crystal; space group; case; functional; remark; result
Hf3ZrFe4; P4/mmm; Os substituting for Fe (next to 4 Hf and 4 Zr), 1 in 16; r2SCAN meta-GGA; -; ΔE_sub -1.21 eV
SnHg3Se4; I-42m, tetragonal; -; rMS-RPBEl; -; calculated band gap Eg 0.24 eV
MnNi2Cu; I4/mmm, tetragonal; -; GGA-PBEsol; -; ΔHf -0.02 eV/atom
Sc2AsSb(110) slab; P4/mmm, tetragonal; 14.0 Å film; GGA-PBEsol; -; DOS near EF (about ±0.2 eV) 0.144 states/eV per atom
Bi3Te2Se; P-3m1, trigonal; neutral antisite tellurium on the selenium sublattice, 36-atom cell, from the pure elements; r2SCAN+rVV10; -; formation energy E_f 0.47 eV
In3AlAs4(11-20) slab; P3m1, trigonal; 8.4 Å film; r2SCAN meta-GGA; -; calculated band gap Eg 1.61 eV
Ca2LaZn2Ga2; R-3m; (11-20) surface, 11.1 Å film; HSE06 hybrid DFT; doubtful: the cells may differ in a second way, such as a distortion that only some of them made, so their differences needn't come from the stated change; work function Φ 3.40 eV
WMo2SnS8; P-6m2, hexagonal; -; HISS+SOC; -; "calculated largest gap near EF 0.618 eV; calculated highest occupied to lowest unoccupied eigenvalue gap 0.618 eV"
RbCrVCl6(11-20) slab; P312, trigonal; 6.2 Å film; GGA-PBEsol; -; largest local magnetic moment (spin contribution) 3.249 μ_B
Bi2Ge3O9; P6_3/m, hexagonal; tungsten-for-bismuth substitution, 1 in 4; sX-LDA; -; "calculated highest occupied to lowest unoccupied eigenvalue gap 2.176 eV; net spin magnetisation per cell 3 μ_B; largest local magnetic moment (spin contribution) 2.414 μ_B"
Ni3Fe; R-3m; (11-20) surface, 6.2 Å film; HSE06 hybrid DFT; doubtful: the run may have ended in a false, metastable or unconverged electronic or spin state; work function Φ 4.03 eV
NaCa2TlI6; Amm2, orthorhombic; selenium-for-iodine substitution (site 1 of 4), 1 in 18; r2SCAN meta-GGA; -; "net spin magnetisation per cell 1.002 μ_B; largest local magnetic moment (spin contribution) 0.343 μ_B"
Pt2SnBi(11-20) slab; P-6m2, hexagonal; 4.2 Å film; AM05; doubtful; DOS near EF (about ±0.2 eV) 0.321 states/eV per atom
V5Mo4Rh; P4/mmm, tetragonal; -; GGA-PBEsol; -; "DOS near EF (about ±0.2 eV) 0.780 states/eV per atom; Hill shear modulus 79.04 GPa; E_VRH 214.0 GPa; single-crystal elastic constant C11 392.1 GPa; single-crystal elastic constant C12 182.3 GPa; single-crystal elastic constant C13 157.4 GPa"
Cs2NpBr6(111) slab; Fm-3m, cubic; 19.0 Å film; r2SCAN meta-GGA; doubtful; work function Φ 5.30 eV
GaBAs2; P3m1; Se substituting for As (site 3 of 6), 1 in 24; DFT-LDA; doubtful: the moment doesn't fit the electron count, so bands are partly filled on this k-mesh; "net spin magnetisation per cell 0.549 μ_B; largest local magnetic moment (spin contribution) 0.032 μ_B"